First-principles data

| Formula | Space group | Method | Result |
|---|---|---|---|
| MnRhSi | Pnma | r2SCAN meta-GGA | Mn 3d partial density of states at the Fermi level per eV per Mn atom 0.28; Rh 4d partial density of states at the Fermi level per eV per Rh atom 0.21; Si 3p partial density of states at the Fermi level per eV per Si atom 0.20 |
| AgLa₆Ni₃ | P2₁/m | r2SCAN meta-GGA | La 5d partial density of states at the Fermi level per eV per La atom 1.01; La 4f partial density of states at the Fermi level per eV per La atom 0.095; Ni 3d partial density of states at the Fermi level per eV per Ni atom 0.29; Ag 4d partial density of states at the Fermi level per eV per Ag atom 0.047 |